{"formula": "antimonic oxide", "sg": "Ima2, #46", "xc": "r²SCAN", "formation energy [eV per atom]": -1.24, "experiment": "Sb2O5 (cubic): formation enthalpy = -234.4 kcal/mol, or -1.452 eV/atom (298 K)"}
{"formula": "ScPtB2", "sg": "Pnma", "xc": "r²SCAN", "formation energy [eV per atom]": -0.75}